| Formula | Space group | Functional | Remark | Alloy formation enthalpy from the Imma parent compounds WSnTe4 and WSnSe4 [meV/atom] |
|---|---|---|---|---|
| WSnTe3Se | C2/m, #12 | LDA | doubtful: it includes the strain energy of another functional's geometry | 2.384 |